First-principles data

Task: estimate the PBEsol result for Ni4Cd3Ge3 [P2/m] (at 20 GPa).
Answer: distance from cadmium to the furthest atom in its first coordination sphere 2.997 angstrom and volume change -11.40 %

Q: What does PBEsol give for HfSnO4 [No. 113]?
A: The harmonic mean of the directional hole effective masses is 1.694 m₀.

Experimentally, unstrained AlNb2C (MAX phase, P63/mmc) has a band gap of 0 eV (a metal, no gap).
Q: What does PBEsol give for AlNb2C MAX phase [No. 194] (under biaxial strain of +0.8% in the (11-20) plane)?
A: The calculated bandgap is 0.00 eV.

Q: What does PBE give for NiCo2RuSi8 [No. 10]?
A: The lattice parameter along the a axis is 6.701 angstrom, the unit-cell parameter b is 3.831 angstrom, the cell parameter along the c axis is 6.715 angstrom, the crystal density is 5.147 g/cc, the mean distance to the closest neighbouring atom is 2.327 angstrom and the lattice parameter β (conventional cell) is 109.9 deg.

Task: estimate the HSE06@PBE result for Cd5PbS3Se3 [No. 8].
Answer: calculated bandgap 1.51 eV

Measurements on GaAs (phase not stated) find a bulk modulus of 76.7 GPa (78 K, adiabatic).
Task: estimate the PBEsol result for GaAs [P63/mmc].
Answer: bulk modulus K 83 GPa

Q: What does PBE give for GaIn2AlN2As2 [No. 3] (uniaxially strained by -1.6% along [010])?
A: The lattice parameter along the a axis is 5.339 angstrom, the unit-cell parameter b is 5.265 angstrom, the cell parameter along the c axis is 5.433 angstrom, the crystal density is 5.483 g/cc, the mean distance to the closest neighbouring atom is 2.181 angstrom and the minimum distance from In to its nearest neighbors is 2.327 angstrom.

Task: estimate the PET-OMAD-S (machine-learned potential) result for Nb2CN [No. 156] (+3% biaxial strain in (0001), no Poisson relaxation) (remark: doubtful: it relaxed to a cell whose proportions differ from the given one's by over 8%).
Answer: mean in-plane normal stress in the tension-positive convention 11.65 GPa

Task: estimate the PBE+D3(BJ) result for VInP2I2 [No. 187] (under biaxial strain of +1% in the (0001) plane).
Answer: volume 25.6 Å³ per atom

Q: What does PBE give for SnNi2Hf2 [No. 127] (uniaxially strained by +2.25% along [100])?
A: The DOS within ~0.2 eV of EF is 0.440 states/eV per atom, the E_strain is 3.704 meV per atom and the axial stress under uniaxial loading (tensile positive) is 3.004 GPa.

Task: estimate the PBE+D3(BJ) result for PbSrAsBr [No. 25].
Answer: harmonic mean of the directional hole effective masses 0.840 m₀

Task: estimate the PBEsol result for Ti2CO2 [I-4m2] (at 6 GPa).
Answer: lattice parameter along the a axis 3.247 angstrom, cell parameter along the c axis 10.91 angstrom, crystal density 4.036 g/cc, mean distance to the closest neighbouring atom 1.866 angstrom, minimum distance from C to its nearest neighbors 2.018 angstrom and distance from carbon to the furthest atom in its first coordination sphere 2.018 angstrom

Task: estimate the PBE result for Ga2Zn2CdO6 [No. 160].
Answer: electron effective mass m* 0.15 m₀

Q: What does PBE give for ordered W0.75Mo0.25B2 [No. 156] (uniaxially strained by +0.8% along [0001])?
A: The volume is 9.3 Å³ per atom.

As measured, unstrained Al3Ta (I4/mmm) has a band gap of 0 eV (metallic, no gap).
Task: estimate the r2SCAN result for D022 Al3Ta (uniaxially strained by -2% along [001]).
Answer: calculated bandgap 0.00 eV

Task: estimate the PBEsol+D3(BJ) result for rhombohedral InSe.
Answer: volume 28.2 Å³ per atom